| formula | symmetry | method | result |
|---|---|---|---|
| C11H13N2O2PS | No. 2 | r2SCAN+rVV10 | heat of formation -0.2 eV atom⁻¹ |
| MgRhSi | No. 62 | r2SCAN meta-GGA | Fermi-level density of states 0.37 per eV per atom |
| Y6CuAl2 | No. 136 | r2SCAN meta-GGA | N_4d(EF) of Y in states/(eV·Y atom) 1.10; N_3d(EF) of Cu in states/(eV·Cu atom) 0.22; N_3p(EF) of Al in states/(eV·Al atom) 0.28 |
| Sr3InSn3 | No. 12 | r2SCAN meta-GGA | G-modulus 18.7 GPa; Young's modulus E 47.9 GPa; negative ratio of transverse to axial strain 0.28; D_calc 5.27 g/cc; incompressibility K 36.6 GPa; Ranganathan–Ostoja-Starzewski anisotropy index 1.0 |
| Fe3Pt | Pmmm | r2SCAN meta-GGA | absorptive part of the interband relative permittivity at 0.5 eV 54; absorptive part of the interband relative permittivity at 0.75 eV 38; absorptive part of the interband relative permittivity at 1 eV 27; absorptive part of the interband relative permittivity at 1.25 eV 25; absorptive part of the interband relative permittivity at 1.5 eV 24; absorptive part of the interband relative permittivity at 2 eV 22 |
| YbBiO2I | No. 11 | HSE06 hybrid DFT | calculated band gap 1.2 eV |
| YPd2In5 | No. 71 | r2SCAN meta-GGA | heat of formation -0.5 eV atom⁻¹ |
| Tl2AgNpCl8 | No. 10 | r2SCAN+rVV10 | heat of formation -1.4 eV atom⁻¹ |
| LiPa4O10 | No. 87 | r2SCAN meta-GGA | electronic density of states N(EF) with SO coupling 0.71 per eV per atom |
| Tl4OIF | No. 11 | r2SCAN+rVV10 | Tl 6s PDOS per atom integrated over occupied states 1.7; centroid of the occupied Tl 6s PDOS (E_VBM = 0) -3.87 eV; Tl 6p PDOS per atom integrated over occupied states 0.8; centroid of the occupied Tl 6p PDOS (E_VBM = 0) -2.65 eV; O 2p PDOS per atom integrated over occupied states 4.9; centroid of the occupied O 2p PDOS (E_VBM = 0) -1.92 eV |
| HfZrCSe | No. 186 | r2SCAN meta-GGA | Hf 5d PDOS per atom integrated over occupied states 2.9; Zr 4d PDOS per atom integrated over occupied states 3.0; zirconium 4d band centre (filled states only, Fermi level at zero) -3.48 eV; C 2p PDOS per atom integrated over occupied states 3.3; carbon 2p band centre (filled states only, Fermi level at zero) -3.78 eV; Se 4p PDOS per atom integrated over occupied states 4.5 |
| ZrTaGa | No. 129 | r2SCAN meta-GGA | Zr 4d PDOS per atom integrated over occupied states 2.9; zirconium 4d band centre (filled states only, Fermi level at zero) -1.44 eV; Ta 5d PDOS per atom integrated over occupied states 4.0; tantalum 5d band centre (filled states only, Fermi level at zero) -1.86 eV; Ga 4s PDOS per atom integrated over occupied states 1.1; gallium 4s band centre (filled states only, Fermi level at zero) -6.63 eV |
| FeCo2Pt3 | No. 65 | r2SCAN meta-GGA | heat of formation -0.2 eV atom⁻¹ |
| Rb3CeAc2O6 | C2/m | r2SCAN+U | energy above the convex hull 4 meV per atom; D_calc 6.35 g/cc |
| BaAcAgS3 | No. 63 | r2SCAN+rVV10 shifted to the HSE06 gap | refractive index na at 589 nm 2.51; index of refraction for b-polarized light (589 nm) 2.44; nc(589 nm) 2.45 |
| Rh2IrPt | R-3m | r2SCAN meta-GGA | average imaginary part of the interband relative permittivity (800–2500 nm) 93 |
| V5O12 | No. 5 | r2SCAN+U | average volume of vanadium atoms by Bader partitioning 6.5 Å³; average volume of oxygen atoms by Bader partitioning 13.6 Å³ |
| MnMoO3(SeO3)·H2O | No. 2 | r2SCAN+U | B/G 1.89; longitudinal sound velocity vL 4.73 km/s; shear wave velocity 2.63 km/s; average sound velocity 2.93 km/s; TD 382 K; minimum lattice thermal conductivity 1.1 W/m·K |
| C12H8Br2GeN2 | No. 15 | r2SCAN+rVV10 | energy above the convex hull 217 meV per atom; cohesion energy 5.18 eV atom⁻¹; D_calc 2.35 g/cc |
| Rb2KHg2F7 | No. 139 | r2SCAN meta-GGA | F 2p PDOS per atom integrated over occupied states 5.8; centroid of the occupied F 2p PDOS (E_VBM = 0) -2.74 eV |
| Mn2Si(P2O7)2 | No. 15 | r2SCAN+U | maximum sphere-projected spin moment 4.21 μ_B; average spin splitting in the highest 1 eV of occupied states 0.007 eV; avg. spin splitting (CBM to CBM + 1 eV) 0.009 eV; altermagnetic stabilisation energy, min E_other − min EAM 0.0 meV per magnetic atom |
| Ti2Rh2Sn | No. 127 | r2SCAN meta-GGA | electric field gradient Vzz at Ti 4.98 ×10²¹ V/m²; Ti-site field-gradient asymmetry parameter 0.51; magnitude of the Ti quadrupole coupling constant 29.8 MHz; highest pure quadrupole resonance frequency of titanium 6.20 MHz; electric field gradient Vzz at Rh -5.10 ×10²¹ V/m²; Rh-site field-gradient asymmetry parameter 0.66 |
| K2Cr2SiSe6 | No. 12 | r2SCAN+rVV10 | energy above the convex hull 47 meV per atom; cohesion energy 3.72 eV atom⁻¹; D_calc 4.25 g/cc |
| Na2USb2S6 | No. 12 | r2SCAN+rVV10 | average volume per atom 25 A^3/atom |
| Cs2CdPH | No. 11 | r2SCAN+rVV10 | average volume of cesium atoms by Bader partitioning 40.3 Å³; average volume of cadmium atoms by Bader partitioning 25.4 Å³; average volume of phosphorus atoms by Bader partitioning 39.7 Å³; average volume of hydrogen atoms by Bader partitioning 13.6 Å³ |
| Nb3MoMn2 | No. 123 | r2SCAN meta-GGA | average partial charge on niobium by Bader partitioning 0.54 e; average partial charge on molybdenum by Bader partitioning -0.64 e; average partial charge on manganese by Bader partitioning -0.48 e |
| Ba2Pt4Sb3As | No. 115 | r2SCAN meta-GGA | magnitude of the As quadrupole coupling constant 82.7 MHz; highest pure quadrupole resonance frequency of arsenic 41.4 MHz |
| LaMg2Ni3 | No. 191 | r2SCAN meta-GGA | electric field gradient Vzz at La -6.17 ×10²¹ V/m²; La-site field-gradient asymmetry parameter 0.00; magnitude of the La quadrupole coupling constant 30.7 MHz; highest pure quadrupole resonance frequency of lanthanum 6.58 MHz; electric field gradient Vzz at Mg -2.52 ×10²¹ V/m²; Mg-site field-gradient asymmetry parameter 0.00 |
| Bi2Cu2O2TeSe | No. 99 | r2SCAN meta-GGA | electric field gradient Vzz at Cu 1.63 ×10²¹ V/m²; Cu-site field-gradient asymmetry parameter 0.05; magnitude of the Cu quadrupole coupling constant 8.67 MHz; highest pure quadrupole resonance frequency of copper 4.34 MHz; electric field gradient Vzz at O 1.13 ×10²¹ V/m²; O-site field-gradient asymmetry parameter 0.38 |
| Cs2Al2Sb2O7 | No. 164 | r2SCAN meta-GGA | conduction-band effective mass 0.77 mₑ |
| LaMg6Cu6 | No. 71 | r2SCAN meta-GGA | Fermi-level density of states 0.48 per eV per atom |
| CdBe4Te5 | I-4m2 | r2SCAN+rVV10 | average volume of cadmium atoms by Bader partitioning 23.0 Å³; average volume of beryllium atoms by Bader partitioning 3.1 Å³; average volume of tellurium atoms by Bader partitioning 42.1 Å³ |